## substitutionally W-doped MgZnO2 (Pmc21, 6.25% of Zn sites, 1.3×10²¹ cm⁻³), ordered alloy, periodic array of neutral dopants, at the undoped r2SCAN lattice, site symmetry 1, no spin-orbit coupling
HSE06 on r2SCAN geometries results
remark: not checked against measurements; another form is close in energy, and other methods may prefer it
calculated mean energy of the third-lowest majority-spin impurity band in the gap (above the valence band edge): 2.74 eV
calculated bottom of the third-lowest majority-spin impurity band in the gap (above the valence band edge): 2.73 eV
calculated top of the third-lowest majority-spin impurity band in the gap (above the valence band edge): 2.75 eV
filling of the third-lowest majority-spin impurity band in the gap: 100 %
share on W of the third-lowest majority-spin impurity band in the gap: 69 %
share on W's neighbors of the third-lowest majority-spin impurity band in the gap: 17 %